AgCuAlGaSe₂Te₂ [C2, monoclinic], 1 + 1 superlattice; DFT-PBEsol; electron effective mass 0.06 m0
K₂Al₂SeS₃ [Cm, monoclinic]; DFT-HSE06 (remark: doubtful); electron effective mass 0.39 m0